Computed values

Crystal & Symmetry & Theory & Result \\
\hline
Ca2Pd7ZnP3 & I-4m2 & r²SCAN & mean Bader basin volume (Ca) 12.8 Å³; mean Bader basin volume (Pd) 18.3 Å³; mean Bader basin volume (Zn) 12.0 Å³; mean Bader basin volume (P) 17.2 Å³ \\
tetragonal SnLaGe$_2$ & P4/mmm, #123 & r²SCAN & nearest neighbours (La–Ge) 3.19 Å; nearest neighbours (Sn–Ge) 3.19 Å \\
monoclinic NbKCs$_2$Br$_6$ & C2/m, #12 & r2SCAN+rVV10 & hole mass (along b) 3.2 m_e; hole mass (at 14° from the normal to the ab plane) 3.8 m_e; hole mass (at 14° from a) 8.2 m_e \\
CaYPd2In4 & Amm2 & r²SCAN & interband ε2 (0.5 eV) 54; interband ε2 (0.75 eV) 38; interband ε2 (1 eV) 30; interband ε2 (1.25 eV) 24; interband ε2 (1.5 eV) 19; interband ε2 (2 eV) 17 \\